Calculated properties

Compound	Space group	Case	Functional	Remark	Ionization energy [eV]
ordered Ga<sub>0.5</sub>Al<sub>0.5</sub>P	P3m1	(11-20) face, 11.5 Å slab	revPBE	-	5.51
In<sub>2</sub>SnSiO<sub>7</sub>	Cm	(010) face, 4.4 Å slab	DFT (PBEsol)	-	6.30
HfO2	-	(001) film, about 8 Å thick, with V for the outermost Hf	DFT (LDA)	-	4.76
NaSbSSe	R3m	(11-20) face, 6.1 Å slab	DFT (PBE)	-	4.73
Na<sub>2</sub>Li<sub>2</sub>TeSe	R3m	(11-20) face, 4.7 Å slab	DFT (PBEsol)	-	4.40
InGaSb2	P3m1	(11-20) surface, 6.7 Å film	DFT (PBEsol)	-	4.92
ordered SnS<sub>0.5</sub>Te<sub>0.5</sub>	R-3m	(11-20) face, 4.3 Å slab	hybrid DFT (HSE06)	-	5.13
SnSi<sub>2</sub>	Imma	(100) face, film thickness: 4.0 Å, termination: H	vdW-DF	-	5.01
AlPO<sub>4</sub>	P2<sub>1</sub>	(001) face, 4.5 Å slab	DFT (LDA)	-	8.57
MoSeTe	P6<sub>3</sub>mc	freestanding sheet, 2 ML	DFT (LDA)	doubtful	5.69
Ga<sub>2</sub>AlP<sub>3</sub>	P3m1	(11-20) face, 3.8 Å slab	HSE06@PBE	-	6.19
rock-salt NaF	Fm-3m	(001) surface, 11.6 Å film	revPBE+D3(BJ)	-	6.71
Al<sub>2</sub>NP	P3m1	(11-20) face, 5.2 Å slab	hybrid DFT (HSE06)	-	5.89
Sb<sub>2</sub>S<sub>3</sub>	P-3m1	freestanding sheet, 2 ML	rev-vdW-DF2	-	5.84
TiWO<sub>5</sub>	Pmn2<sub>1</sub>	(100) face, 7.6 Å slab	DFT (r2SCAN)	-	7.27
α-PtO<sub>2</sub>	P6<sub>3</sub>mc	freestanding sheet, 1L	HSE06@PBE	-	8.16